Simulation summary

amorphous InGa$_{3}$Zn$_{2}$O$_{8}$ capped with amorphous HfO$_{2}$, O atom (bonded to 1 O at 1.46 Å and 3 Hf at 2.11 to 2.28 Å; 3.6 Å from the defect's centre; 3.8 Å into the amorphous HfO2 from the interface) at an O vacancy with added 2 F (charge +2; 1.5 Å into the amorphous HfO2 from the interface) in a stack / HSE06 ΔSCF (remark: atoms' shifts narrowly missed their lab check; one small model of the interface; includes a wider rearrangement of the stack) / core-level shift (CLS) of O 1s from its mean binding energy inside the pristine (defect-free) amorphous HfO$_{2}$ 3.45 eV
amorphous In-Ga-Zn oxide (In:Ga:Zn = 2:1:2), O atom (neighbours Ga at 1.84 Å (which has 4 O), Zn at 1.87 Å (3 O), Zn at 1.91 Å (4 O); 3.33 Å from the defect) at an O vacancy (charge 0; the missing O was bonded to 2 In and 1 Zn; nearest metals In at 1.9 Å, Zn at 2.3 Å, Zn at 2.6 Å, In at 2.7 Å and Zn at 3.2 Å) / HSE06 ΔSCF on r2SCAN geometries (remark: not checked against measurements; a learned potential made the glass; it may ionize in a larger cell) / oxygen 1s core-level binding energy minus its mean value in the film without defects -0.34 eV